{"compound": "SbTi5", "space_group": "Cmmm, No. 65", "system": "(1 3 1) surface plane", "method": "r2SCAN", "surface energy [J/m²]": 1.6}
{"compound": "Ge3Ti4V", "space_group": "P-31m, No. 162", "method": "r2SCAN", "formation energy [eV per atom]": -0.7}
{"compound": "La6TaO12", "space_group": "R-3", "system": "(21-31) surface", "method": "r2SCAN", "surface energy [J/m²]": 0.6}
{"compound": "trigonal K3NaO8Se2", "method": "diffusion Monte Carlo on cohesion (with LDA's fixed nodes, against r²SCAN)", "correction by diffusion Monte Carlo to the cohesive energy [eV per atom]": 0.00}